r2SCAN, for the best-conducting or the mean polarisation run on Y2InTe6 [I4/mmm] finished: ħω_p of the lowest plasmon (most conductive polarisation or polarisation average) = 15.72 eV
r2SCAN, for the best-conducting or the mean polarisation run on NbZn2Al [P4/mmm, no. 123] (remark: above a zero of ε1 at 1.16 eV that is too damped to count) finished: ħω_p of the lowest plasmon (most conductive polarisation or polarisation average) = 16.62 eV
r2SCAN, for the best-conducting or the mean polarisation run on SrCuZn [Pnma] finished: ħω_p of the lowest plasmon (most conductive polarisation or polarisation average) = 7.34 eV
r2SCAN, for the best-conducting or the mean polarisation run on MgCuAl [Cmcm] finished: ħω_p of the lowest plasmon (most conductive polarisation or polarisation average) = 14.35 eV
r2SCAN, for the best-conducting or the mean polarisation run on NaPd2In [I4/mmm] finished: ħω_p of the lowest plasmon (most conductive polarisation or polarisation average) = 7.15 eV
PBEsol, for the best-conducting or the mean polarisation run on B2 RuAl [Pm-3m, no. 221], wavelength: 800, thickness: 10 finished: ħω_p of the lowest plasmon (most conductive polarisation or polarisation average) = 22.34 eV
r2SCAN+rVV10, for the best-conducting or the mean polarisation run on CaIrN [P42/mmc, no. 131] finished: ħω_p of the lowest plasmon (most conductive polarisation or polarisation average) = 13.55 eV
r2SCAN, for the best-conducting or the mean polarisation run on Li2PtSn [F-43m, no. 216] (remark: above a zero of ε1 at 2.85 eV that is too damped to count) finished: ħω_p of the lowest plasmon (most conductive polarisation or polarisation average) = 13.41 eV
r2SCAN+rVV10, for the best-conducting or the mean polarisation run on Na4BaTe2 [R-3m, no. 166] (remark: above a zero of ε1 at 0.19 eV that is too damped to count) finished: ħω_p of the lowest plasmon (most conductive polarisation or polarisation average) = 1.53 eV
r2SCAN, for the best-conducting or the mean polarisation run on BaGa6 [Cmmm] finished: ħω_p of the lowest plasmon (most conductive polarisation or polarisation average) = 12.21 eV
r2SCAN, for the best-conducting or the mean polarisation run on BaCu2As2 [I4/mmm], wavelength: 633, thickness: 10 (remark: above a zero of ε1 at 1.46 eV that is too damped to count) finished: ħω_p of the lowest plasmon (most conductive polarisation or polarisation average) = 13.23 eV
r2SCAN, for the best-conducting or the mean polarisation run on LiMg2In2 [Immm] finished: ħω_p of the lowest plasmon (most conductive polarisation or polarisation average) = 11.48 eV
r2SCAN, for the best-conducting or the mean polarisation run on AgO [P42/mmc, no. 131], wavelength: 633, thickness: 10 finished: ħω_p of the lowest plasmon (most conductive polarisation or polarisation average) = 1.63 eV
PBEsol, for the best-conducting or the mean polarisation run on BaCuGeF [P4/nmm, no. 129], wavelength: 633, thickness: 10 finished: ħω_p of the lowest plasmon (most conductive polarisation or polarisation average) = 1.33 eV
r2SCAN, for the best-conducting or the mean polarisation run on Nb3V4Pd [Im-3m], wavelength: 633, thickness: 10 finished: ħω_p of the lowest plasmon (most conductive polarisation or polarisation average) = 11.27 eV
r2SCAN, for the best-conducting or the mean polarisation run on CuBi [Pmma, no. 51] finished: ħω_p of the lowest plasmon (most conductive polarisation or polarisation average) = 13.16 eV
r2SCAN, for the best-conducting or the mean polarisation run on LiPd4Al3 [Im-3m, no. 229] (remark: above a zero of ε1 at 2.91 eV that is too damped to count) finished: ħω_p of the lowest plasmon (most conductive polarisation or polarisation average) = 17.31 eV
r2SCAN+rVV10, for the best-conducting or the mean polarisation run on ZrCl [P-3m1, no. 164] finished: ħω_p of the lowest plasmon (most conductive polarisation or polarisation average) = 6.62 eV
r2SCAN, for the best-conducting or the mean polarisation run on Li7Pd4Ga5 [P-43m, no. 215] (remark: above a zero of ε1 at 4.34 eV that is too damped to count) finished: ħω_p of the lowest plasmon (most conductive polarisation or polarisation average) = 14.14 eV
PBEsol, for the best-conducting or the mean polarisation run on NaHg3 [P63/mmc], wavelength: 800, thickness: 10 finished: ħω_p of the lowest plasmon (most conductive polarisation or polarisation average) = 8.29 eV
r2SCAN+rVV10, for the best-conducting or the mean polarisation run on BaIrIn2 [Cmcm, no. 63] finished: ħω_p of the lowest plasmon (most conductive polarisation or polarisation average) = 11.12 eV
r2SCAN, for the best-conducting or the mean polarisation run on C15 MgZn2 finished: ħω_p of the lowest plasmon (most conductive polarisation or polarisation average) = 12.03 eV
r2SCAN, for the best-conducting or the mean polarisation run on Li2Mg5Hf10N16 [R-3m, no. 166], wavelength: 633, thickness: 10 finished: ħω_p of the lowest plasmon (most conductive polarisation or polarisation average) = 1.36 eV
r2SCAN, for the best-conducting or the mean polarisation run on BaAlSiBi [I4/mmm], wavelength: 555, thickness: 10 (remark: above a zero of ε1 at 2.00 eV that is too damped to count) finished: ħω_p of the lowest plasmon (most conductive polarisation or polarisation average) = 11.86 eV
r2SCAN+rVV10, for the best-conducting or the mean polarisation run on Sr3In2Ge [Cmcm, no. 63] finished: ħω_p of the lowest plasmon (most conductive polarisation or polarisation average) = 11.01 eV
PBEsol, for the best-conducting or the mean polarisation run on ScMg6AlB4 [P-6m2, no. 187], wavelength: 532, thickness: 10 finished: ħω_p of the lowest plasmon (most conductive polarisation or polarisation average) = 6.54 eV
r2SCAN, for the best-conducting or the mean polarisation run on Y4PtZn3 [Im-3m, no. 229] finished: ħω_p of the lowest plasmon (most conductive polarisation or polarisation average) = 12.80 eV
r2SCAN, for the best-conducting or the mean polarisation run on BaTl4 [C2/m, no. 12] finished: ħω_p of the lowest plasmon (most conductive polarisation or polarisation average) = 9.47 eV
r2SCAN, for the best-conducting or the mean polarisation run on NbMoSeS2 [P-1, no. 2] (remark: above a zero of ε1 at 0.74 eV that is too damped to count) finished: ħω_p of the lowest plasmon (most conductive polarisation or polarisation average) = 22.92 eV
r2SCAN+rVV10, for the best-conducting or the mean polarisation run on LuRh2In [Fm-3m, no. 225] finished: ħω_p of the lowest plasmon (most conductive polarisation or polarisation average) = 13.97 eV
PBEsol, for the best-conducting or the mean polarisation run on Mg2ZnGa2 [Fdd2, no. 43], wavelength: 250, thickness: 10 finished: ħω_p of the lowest plasmon (most conductive polarisation or polarisation average) = 12.60 eV
r2SCAN, for the best-conducting or the mean polarisation run on C14 YOs2 [P63/mmc, no. 194] finished: ħω_p of the lowest plasmon (most conductive polarisation or polarisation average) = 15.61 eV